Computed values

## ScHfTaO<sub>6</sub> (P4<sub>2</sub>nm), uniaxially strained by +3% along [100]
evGW0@r2SCAN results
calculated band gap: 5.40 eV

## CuAl2-type AgIn<sub>2</sub>, at 2 gigapascals
BEEF-vdW results
lowest optical phonon at the zone centre (negative if imaginary): 43.44 cm⁻¹

## Mg2Zn2CdO5 (Cm)
GGA-PBEsol results
formation energy: -1.83 eV/atom

## Zn<sub>5</sub>S<sub>4</sub>Te (R3m), at 3 gigapascals
Stillinger-Weber (force field) results
lowest optical phonon at the zone centre (negative if imaginary): 50.64 cm⁻¹

## MnGa<sub>4</sub> (Im-3m), +2% biaxial strain parallel to (001), zero out-of-plane strain
r2SCAN+rVV10 results
net magnetic moment: 0.00 μB/atom

## CuGePS (R3m), lattice parameters set to CuGePSe values
HSE06 results
remark: doubtful
calculated smallest direct gap: 0.266 eV

## ScZnAlO4 (Imma)
evGW0@r2SCAN results
calculated smallest direct gap: 5.879 eV

## MgZnSe<sub>2</sub> (P-4m2), (001)-plane biaxial strain: +0.75%
mBJ results
calculated band gap: 3.20 eV